DFT results

r2SCAN on r2SCAN+rVV10 geometries gives 2H-phase WSe₂ (P63/mmc) with 1% P-for-Se substitution (dopant concentration 3.2×10²⁰ cm⁻³) (bulk layered crystal, periodic array of neutral dopants, at the undoped r2SCAN+rVV10 lattice, no spin-orbit coupling) (remark: the same calculation in HSE06 missed its lab check; the sampled k-points may miss some valleys) an optical effective mass of the undoped host with the same number of holes in a jellium background of 0.858 m₀ and a bare plasma frequency ω_p of the pristine host at equal hole density in a uniform neutralising background of 0.720 eV. TASK on r2SCAN+rVV10 geometries gives the 2H polytype of WS₂ (P63/mmc) with iodine replacing 6.25% of the sulfur (2.3×10²¹ dopant atoms per cm³) (bulk layered crystal, periodic array of neutral dopants, at the undoped r2SCAN+rVV10 lattice, no spin-orbit coupling) (remark: the same calculation in HSE06 missed its lab check; the sampled k-points may miss some valleys) a Drude effective mass of the pure host with as many conduction electrons on a homogeneous positive background of 0.634 m₀ and a bare free-carrier plasmon energy of the impurity-free host with the same number of added electrons in jellium of 2.24 eV. LAK on r2SCAN+rVV10 geometries predicts that the 2H polytype of WSe₂ (P63/mmc) with chlorine replacing 6.25% of the selenium (2.0×10²¹ dopant atoms per cm³) (bulk layered crystal, periodic array of neutral dopants, at the undoped r2SCAN+rVV10 lattice, no spin-orbit coupling) (remark: the same calculation in HSE06 missed its lab check) has an optical effective mass of the undoped host in the rigid-band approximation at the same electron concentration of 0.629 m₀ and an unscreened plasma energy of the undoped host in the rigid-band approximation at the same electron concentration of 2.10 eV. TASK on r2SCAN geometries predicts that P-4m2 InAlP₂ with 3.4×10²⁰ Zn atoms/cm³ occupying 3.12% of the In positions (ordered alloy, periodic array of neutral dopants, at the undoped r2SCAN lattice, no spin-orbit coupling) (remark: the same calculation in HSE06 missed its lab check) has an optical effective mass of the undoped host with the same number of holes in a jellium background of 0.581 m₀ and a bare plasma frequency ω_p of the pristine host at equal hole density in a uniform neutralising background of 0.898 eV. DFT-r2SCAN gives cubic BN (F-43m) with Ge/(Ge+B) = 1.56% (1.3×10²¹ cm⁻³) (periodic array of neutral dopants, at the undoped r2SCAN lattice, no spin-orbit coupling) (remark: the same calculation in HSE06 missed its lab check) an optical effective mass of the undoped host in the rigid-band approximation at the same electron concentration of 0.417 m₀ and an unscreened plasma energy of the undoped host in the rigid-band approximation at the same electron concentration of 2.10 eV. TASK on r2SCAN geometries predicts that Sb-site-doped AlSb (F-43m) with 2.7×10²⁰ Te atoms per cm³ (1.56% of that sublattice) (periodic array of neutral dopants, at the undoped r2SCAN+rVV10 lattice, no spin-orbit coupling) (remark: the same calculation in HSE06 missed its lab check) has an optical effective mass of the undoped host in the rigid-band approximation at the same electron concentration of 0.380 m₀ and an unscreened plasma energy of the undoped host in the rigid-band approximation at the same electron concentration of 0.985 eV. LAK on r2SCAN+rVV10 geometries gives 2H-WS2 (P63/mmc) with V on 3.12% of the W sites (5.7×10²⁰ cm⁻³) (bulk layered crystal, periodic array of neutral dopants, at the undoped r2SCAN+rVV10 lattice, no spin-orbit coupling) (remark: the same calculation in HSE06 missed its lab check) an optical effective mass of the undoped host at the same hole concentration in the rigid-band approximation of 0.744 m₀ and a rigid-band unscreened plasma energy of the pristine host at equal hole density of 1.03 eV. DFT-r2SCAN gives fluorine-doped Ga₂O₃ in the α (R-3c) phase (F on 4.17% of O sites, 2.6×10²¹ F atoms per cm³) (periodic array of neutral dopants, at the undoped r2SCAN lattice, no spin-orbit coupling) (remark: the same calculation in HSE06 missed its lab check) an optical effective mass of the undoped host in the rigid-band approximation at the same electron concentration of 0.538 m₀ and an unscreened plasma energy of the undoped host in the rigid-band approximation at the same electron concentration of 2.58 eV. TASK on r2SCAN geometries predicts that P-4m2 GaAlAs₂ with 3.4×10²⁰ Si atoms/cm³ occupying 3.12% of the Ga positions (ordered alloy, periodic array of neutral dopants, at the undoped r2SCAN lattice, no spin-orbit coupling) (remark: the same calculation in HSE06 missed its lab check) has an optical effective mass of the undoped host in the rigid-band approximation at the same electron concentration of 0.281 m₀ and an unscreened plasma energy of the undoped host in the rigid-band approximation at the same electron concentration of 1.30 eV. HSE06 on r2SCAN geometries predicts that Al-site-doped AlSb (F-43m) with 5.4×10²⁰ Cd atoms per cm³ (3.12% of that sublattice) (periodic array of neutral dopants, at the undoped r2SCAN+rVV10 lattice, no spin-orbit coupling) (remark: this method missed its lab check) has an optical effective mass of the undoped host at the same hole concentration in the rigid-band approximation of 0.413 m₀ and a rigid-band unscreened plasma energy of the pristine host at equal hole density of 1.34 eV. TASK on r2SCAN geometries gives P-4m2 GaAlAs₂ with 6.8×10²⁰ Mg atoms/cm³ occupying 6.25% of the Ga positions (ordered alloy, periodic array of neutral dopants, at the undoped r2SCAN lattice, no spin-orbit coupling) (remark: the same calculation in HSE06 missed its lab check) an optical effective mass of the undoped host at the same hole concentration in the rigid-band approximation of 0.479 m₀ and a rigid-band unscreened plasma energy of the pristine host at equal hole density of 1.40 eV. LAK on r2SCAN geometries gives AlP (F-43m) with Si on 6.25% of the Al sites (1.5×10²¹ cm⁻³) (periodic array of neutral dopants, at the undoped r2SCAN lattice, no spin-orbit coupling) (remark: the same calculation in HSE06 missed its lab check) an optical effective mass of the undoped host in the rigid-band approximation at the same electron concentration of 0.484 m₀ and an unscreened plasma energy of the undoped host in the rigid-band approximation at the same electron concentration of 2.08 eV.